Simulation summary

hexagonal BaSr2Co3O6 [P6_322] | DFT (r2SCAN) | largest spin moment on one atom 2.460 μB
orthorhombic Ca4V2O7 [Cmce] | DFT (r2SCAN) | largest spin moment on one atom 1.760 μB
cubic Li2Fe3B [P4_332] | DFT-PBE | largest spin moment on one atom 2.090 μB
trigonal EuCuAlF6 [P-31c] | PBE+U | largest spin moment on one atom 6.740 μB